Calculated properties

monoclinic FePtCuNi2 [Cm], R3m ordering, 40% unlike pairs by EAM (force field) => energy relative to the Pm ordering with 47% unlike pairs -0.525 meV atom⁻¹